{"formula": "dried amorphous SiO2, with strained, exposed Si and 1.4 free OH per nm²", "case": "reaction O-H* + Si2Cl6 → O-Si(SiCl3)Cl2* + HCl (first ligand exchange; SiCl3 = trichlorosilyl), 1.45 nm² surface cell", "xc": "rev-vdW-DF2//r2SCAN+rVV10", "remark": "not checked against measurements; one patch of a glass that a learned potential made", "reaction energy (from the separated reactants to the separated products) [eV]": -0.70, "reaction energy (from the separated reactants to the adsorbed products, before desorption) [eV]": -0.42}
{"formula": "a-SiO2 on (001)-oriented β-Ga2O3", "case": "mean line of the regular O atoms inside the amorphous SiO2 in a stack", "xc": "r2SCAN ΔSCF on HSE06 geometries", "remark": "one small model of the interface; includes this model's interface dipole", "core-level O 1s binding energy (from the valence band maximum of β-Ga2O3, calibrated to one measured line) [eV]": 529.65}
{"formula": "oxidation of the Si-Si bond of SiH-Si by H2O2 with NH3 in water, at a corner of a ten-atom silicon cage capped with H as on a (111) face (cluster model)", "case": "3 extra waters included explicitly, relative to the preassociated etchant at 1 M, multistep oxidation path", "xc": "ωB97M-V/C-PCM//B3LYP-D4", "remark": "this method missed its lab check", "Gibbs energy of the reactant complex relative to the separated reactants (25 °C) [kJ/mol]": 34.1, "Gibbs energy of the first transition state relative to the separated reactants (Si-O forms, 25 °C) [kJ/mol]": 69.4, "Gibbs energy of the intermediate relative to the separated reactants (with the bond whole, 25 °C) [kJ/mol]": 50.4, "Gibbs energy of the second transition state relative to the separated reactants (Si-O forms, Si-Si breaks and O-O breaks, 25 °C) [kJ/mol]": 80.5, "Gibbs energy of the product complex relative to the separated reactants (25 °C) [kJ/mol]": -423.6}
{"formula": "In2O3 in the amorphous state", "case": "In atom (bonded to 6 O; to 5 O without the defect; 3.45 Å from the defect) at an O vacancy with one H 3.8 Å away (charge -1; as H on metal; the missing O was bonded to 3 In; the metals nearest to the vacant site are In at 1.8 Å, In at 1.9 Å, In at 2.2 Å, In at 3.5 Å and In at 3.5 Å)", "xc": "HSE06 on r2SCAN geometries", "remark": "such values missed their lab check, which had only other elements; a learned potential made the glass; it may ionize in a larger cell; metals trap two of the electrons, and in HSE06 such forms are almost never as stable as charge +1", "quadrupole coupling C_Q of ¹¹⁵In [MHz]": -241}
{"formula": "a 2-atom Mn cluster on hydroxylated monoclinic HfO2(-111), with 2.3 terminal OH and 2.3 bridging OH per nm²", "case": "unreacted with the surface", "xc": "HSE06+D3(BJ)//r2SCAN+rVV10", "remark": "the same calculation in r2SCAN+rVV10 missed its lab check; may include a change of the surface itself; its magnetic state differs between methods", "energy of the heaped or upright form less the flat-lying form [eV]": 1.69}
{"formula": "a single Hf adatom on Pd(100)", "xc": "transition-state theory on PBEsol", "remark": "the same calculation in r2SCAN+rVV10 missed its lab check on barriers; the prefactor is assumed, and may be tenfold off", "rate per path of exchange with a surface atom (25 °C) [s⁻¹]": 210, "rate per path of exchange with a surface atom (100 °C) [s⁻¹]": 22000, "rate per path of exchange with a surface atom (250 °C) [s⁻¹]": 4.4e+06, "rate per path of exchange with a surface atom (400 °C) [s⁻¹]": 8.3e+07}
{"formula": "Ru (single atom) / free-standing pristine 1L 1T-PtS2", "xc": "rev-vdW-DF2 on r2SCAN+rVV10 geometries", "remark": "the same calculation in r2SCAN+rVV10 missed its lab check; may not be converged; at its deepest site the atom has taken the place of one Pt, which it pushed off", "binding energy (at its deepest site, against the free atom, positive if bound) [eV]": 4.63}
{"formula": "corundum (Al2O3)", "case": "lanthanum–oxygen defect pair (La_Al–O_i), charge +1, spin 1/2, about C1 symmetry, nucleus: O with 3 Al at 1.81 to 1.93 Å and 1 La at 2.16 Å, 2.4 Å from the atom with the most spin", "xc": "HSE06", "net p spin on the atom (in its PAW sphere) [electrons]": 0.017}
{"formula": "amorphous indium gallium oxide with an atomic In:Ga ratio of 1:2", "case": "O atom (neighbours Ga at 1.84 Å (which has 5 O), Ga at 1.88 Å (5 O), In at 2.04 Å (5 O)), defect-free, melt-quenched sample 1, broadened by 1 eV, energy scale aligned to the experimental peak of ZnO", "xc": "r2SCAN with a full core hole", "remark": "not checked against measurements; a learned potential made the glass", "peak cross-section of the O K-edge absorption (1st of 3 peaks) [Mb]": 0.61, "peak cross-section of the O K-edge absorption (2nd of 3 peaks) [Mb]": 1.20, "peak cross-section of the O K-edge absorption (3rd of 3 peaks) [Mb]": 0.34}
{"formula": "amorphous gallium zinc oxide with an atomic Ga:Zn ratio of 2:1", "case": "Ga atom (bonded to 4 O; 3.81 Å from the defect) at an O vacancy (charge 0; the missing O was bonded to 2 Ga and 1 Zn; nearest metals Zn at 1.3 Å, Ga at 1.6 Å, Ga at 2.8 Å, Ga at 3.2 Å and Ga at 3.5 Å)", "xc": "r2SCAN", "remark": "such values missed their lab check; a learned potential made the glass; includes a lasting rearrangement of the glass", "quadrupole coupling C_Q of ⁷¹Ga [MHz]": -20.1, "field-gradient asymmetry η": 0.46}
{"formula": "an extra Ir atom in amorphous silicon oxycarbide with 9% C and no H", "case": "charge +3, mean over cells' lowest sites", "xc": "r2SCAN", "remark": "the glass is a bond-switching model", "Bader charge of Ir [e]": -0.16, "net spin moment [μB]": 0.0}
{"formula": "tetragonal perovskite TiBaO3", "case": "titanium-site vanadium", "xc": "DD-RSH-CAM", "remark": "the perfect host is probably unstable at 0 K; a charge may not be stable; this method missed its lab check on levels", "emission width at 300 K (hole capture at charge -1) [eV]": 0.82}
{"formula": "amorphous In-Ga-Zn-O (In:Ga:Zn = 2:1:2)", "case": "Ga atom (bonded to 4 O; 3.94 Å from the defect) at an O vacancy holding one H (charge -1; as H on metal; the missing O was bonded to 2 In and 2 Zn; nearest metals In at 2.0 Å, Zn at 2.0 Å, In at 2.1 Å, Zn at 2.3 Å and Ga at 3.4 Å)", "xc": "LAK on r2SCAN geometries", "remark": "such values missed their lab check; a learned potential made the glass; it may ionize in a larger cell; metals trap two of the electrons, and in HSE06 such forms are almost never as stable as charge +1", "quadrupole coupling C_Q of ⁷¹Ga [MHz]": 13.1}
{"formula": "SnO2(110) (rutile, fluorinated, F coverage 9.3 nm⁻²)", "case": "reaction Sn* + 4 F* + 4 C2H6(g) → Sn vacancy + Sn(C2H5)4(g) + 4 HF(g) at a top Sn atom (originally bonded to 5 O and 1 F), surface unit cell of 1.29 nm²", "xc": "ωB97M-V//r2SCAN+rVV10", "remark": "r2SCAN+rVV10 missed its lab check on which materials etch; sensitive to the slab's thickness", "overall reaction energy per atom removed [eV]": 9.08}
{"formula": "AlSb (F-43m) with a substitutional tin concentration of 1.1×10²¹ cm⁻³ (6.25% of the aluminum sublattice)", "case": "without spin-orbit coupling, r2SCAN+rVV10 cell size and shape kept as before doping, periodically spaced neutral dopants", "xc": "HSE06 on r2SCAN geometries", "remark": "not checked against measurements; its carriers are neither clearly free nor bound", "shift of the valence band edge on doping (aligned at the host's cores) [eV]": -0.042, "spectral weight kept by the valence band edge [%]": 98, "share of the valence band edge on Sn [%]": 1.8}
{"formula": "Si-site P at the commensurate WSi2(110)/TaN(0001) heterointerface, with tetragonal WSi2 and Ta-terminated TaN of WC type", "case": "one solute atom per 0.71 nm², with TaN strained 3.1% and 2.3% to fit a 4:9 surface-cell match at 0.2° rotation", "xc": "RPBE", "remark": "the same calculation in r2SCAN missed its lab check; an idealized interface, with no sites tried inside the TaN; the conductor would break within itself first", "Rice-Wang change in the work of separation per solute atom (negative if embrittling) (solute on the TaN fracture surface) [eV]": -1.44}